DFT results

crystal & space group & method & remark & result \\
\hline
LaMnSi & #129 & vdW-DF-cx & doubtful: it includes the strain energy of another functional's geometry & formation energy per atom -0.47 eV/atom \\
B5N4As & I-4m2 & SevenNet-l3i5 (machine-learned potential) & doubtful: it relaxed to a cell whose proportions differ from the given one's by over 8%; without LO-TO splitting & ω_max(Γ) 1030 cm^-1 \\